DFT results

hexagonal MoS2 (0001) grown on SiSe2 (100) | r2SCAN+rVV10 with HSE06 band edges | valence band discontinuity ΔE_v (positive if higher in MoS2) 0.61 eV | conduction band discontinuity ΔE_c (positive if higher in MoS2) -0.60 eV
ZrOS (110) grown on LaGaO3 (100) | r2SCAN+rVV10 with HSE06 band edges | valence band discontinuity ΔE_v (positive if higher in ZrOS) 1.72 eV | conduction band discontinuity ΔE_c (positive if higher in ZrOS) -0.30 eV